Calculated properties

With r2SCAN, we obtain for an O atom (bonded to 2 In and 1 Ga; 3.92 Å from the defect) at an O vacancy holding two H (charge +2; as one H on metal and a hydroxyl; the missing O was bonded to 3 In and 1 Zn; nearest metals In at 2.1 Å, In at 2.1 Å, In at 2.6 Å, Zn at 2.7 Å and Ga at 3.2 Å) in amorphous InGaZnO4 (cooled at 3 K/ps) (remark: such values missed their lab check; a learned potential made the glass) a NQCC C_Q for ¹⁷O of 5.83 MHz and an asymmetry parameter η of the electric field gradient tensor of 0.73.